Crystal & Case & Theory & Remark & Result \\
\hline
N_O point defect close to the interface of amorphous Al2O3 on amorphous InGaZn4O7 & site with 1 Al, 2 Ga and 1 Zn neighbors in amorphous InGaZn4O7, 1.0 Å away from interface 1 & TASK & one site in one model; one charge is only metastable; the glass itself may hold the carrier; a nearby site is lower; a lower state of another sort isn't counted; includes a wider rearrangement of the stack; not converged with the cell's size; an unsure charge correction; the same calculation in HSE06 missed its lab check & +5/+2 trap level above the valence band edge of amorphous InGaZn4O7 -0.01 eV \\
near-interfacial N_i defect in an a-HfO2/a-InGaZn4O7 stack & 0.6 Å into the amorphous HfO2 from interface 2, bonded to 3 O at charge +5, bonded to 1 Hf + 1 In + 1 O + 1 Zn at charge -1 & HISS & one site in one model; a metastable level in HSE06; includes a wider rearrangement of the stack; the defect moves or rebonds away from this site; not converged with the cell's size; the same calculation in HSE06 missed its lab check & 0/-1 trap level above the valence band edge of amorphous InGaZn4O7 3.10 eV \\